With HSE06 ΔSCF on r2SCAN+rVV10 geometries, we obtain for a surface Al atom (bonded to 4 O, and to N of the adsorbate; 1.7 Å below the adsorbate-free surface's top heavy atom) beside intact adsorbed Al(NMe2)3 on a-Al2O3 with OH coverage of 7.2 nm⁻² (coverage 0.90 per nm²) (remark: its lab check passed, but had no case like this; one small patch, and a learned potential made the glass; the surface is metastable, as it has a lower form; at best metastable, as a reacted form is lower; a bond of the surface opens) a XPS chemical shift of Al 2p3/2 from the substrate component of 0.25 eV. Calculations on an Al atom (in CH3Al; bonded to C, and to Ni and 2 Si of the surface) of reacted AlHMe2 (split into CH4Al (on Ni and Si) and CH3 (on Si)) on bare NiSi(010), in the setting Pnma, whose b is the shortest axis (coverage 0.89 per nm²) with r2SCAN ΔSCF on r2SCAN+rVV10 geometries (remark: not checked against measurements; the thin slab distorts; the surface is metastable, as it has a lower form; other products may be lower) yield a core-level Al 2p3/2 binding-energy shift (relative to Al bonded to H and 2 C in gaseous AlHMe2, after adding the adsorbate-free surface's work function) of -2.61 eV, an initial-state part of the Al 2p3/2 shift (relative to Al bonded to H and 2 C in gaseous AlHMe2, after adding the adsorbate-free surface's work function) of 0.97 eV and a final-state (screening) part of the Al 2p3/2 shift (relative to Al bonded to H and 2 C in gaseous AlHMe2, after adding the adsorbate-free surface's work function) of -3.58 eV. Calculations on an Al atom (in CH3Al; bonded to C, and to 3 Co of the surface) of reacted AlMe2Cl (split into CH3Al (on Co), CH3 (on Co) and Cl (on Co)) on bare Co(0001) (coverage 1.19 per nm²) with r2SCAN ΔSCF on r2SCAN+rVV10 geometries (remark: not checked against measurements; other products may be lower) yield an Al 2p3/2 CLS (reference: Al bonded to 2 C and Cl in AlMe2Cl gas, WF of the adsorbate-free surface added) of -2.97 eV, an initial-state part of the Al 2p3/2 shift (relative to Al bonded to 2 C and Cl in gaseous AlMe2Cl, after adding the adsorbate-free surface's work function) of 0.59 eV and a final-state (screening) part of the Al 2p3/2 shift (relative to Al bonded to 2 C and Cl in gaseous AlMe2Cl, after adding the adsorbate-free surface's work function) of -3.56 eV. With RPBE ΔSCF on r2SCAN+rVV10 geometries, we obtain for a surface Al atom (bonded to 6 Ru and 3 Al, and to Cl of the adsorbate; level with the adsorbate-free surface's top heavy atom) beside reacted ClF3 (split into Cl (on Al and Ru), F (on Al and Ru) and 2 × F (on Al)) on bare RuAl(110) surface (coverage 1.00 per nm²) (remark: its lab check passed, but had no case like this; other products may be lower) a XPS chemical shift of Al 2p3/2 from the substrate component of 0.63 eV.